{"formula": "Ce3 La1 N6 Pr2", "sg": "#12", "xc": "r2SCAN", "electrons per atom (filled shells, Ce 4f)": 1.0, "band centre from the Fermi level (filled shells, Ce 4f) [eV]": -1.13, "electrons per atom (filled shells, Pr 5d)": 1.6, "band centre from the Fermi level (filled shells, Pr 5d) [eV]": -2.52, "electrons per atom (filled shells, N 2p)": 4.0, "band centre from the Fermi level (filled shells, N 2p) [eV]": -2.66}